BN [Cmme]
functional: r2SCAN+D4
energy of formation: -1.1 eV/atom
expt.: BN (phase not stated): formation enthalpy -60.7 kcal/mol (powder, 298 K, combustion calorimetry)

Re2Sb4O13 [P21/c, #14]
functional: r2SCAN+rVV10
lowest optical vibration at Γ: 23 cm⁻¹
highest vibration at Γ, with the longitudinal shift: 993 cm⁻¹
least principal static permittivity: 11.34